First-principles data

Crystal; Space group; Functional; Result
Al2PdSc; Cmcm; r2SCAN meta-GGA; "distance between the nearest palladium and aluminum atoms 2.52 Å; distance between the nearest scandium and palladium atoms 2.73 Å"
Ca3YZr2N6; C2/m; r2SCAN meta-GGA; "Im ε_inter at ħω = 0.5 eV 19; Im ε_inter at ħω = 0.75 eV 9.5; Im ε_inter at ħω = 1 eV 2.4; Im ε_inter at ħω = 1.25 eV 1.4; Im ε_inter at ħω = 1.5 eV 0.82; Im ε_inter at ħω = 2 eV 4.3"
MnRbH4; C2/m; r2SCAN meta-GGA; V/N 14.0 Å³ per atom
Sr3HgIn; Cmcm; r2SCAN meta-GGA; "electric field gradient V_zz at In 2.42 ×10²¹ V/m²; indium electric field gradient (EFG) asymmetry parameter 0.24; abs(C_Q) for In 45.2 MHz; highest zero-field quadrupole resonance frequency of the In nuclei 7.50 MHz"
Zn4Y; I4/mmm; r2SCAN meta-GGA; heat of formation -0.36 eV atom⁻¹
silicon ditelluride; P2_1/c; r²SCAN + spin-orbit coupling; r²SCAN energy gap with spin-orbit interaction 0.81 eV
PrSO4Cl; P2_1/c; r2SCAN meta-GGA; valence-band separation E_v1 − E_v2 0.00 eV
Sn2FeNb; I4mm; r2SCAN meta-GGA; density of states at the Fermi level 0.55 per eV per atom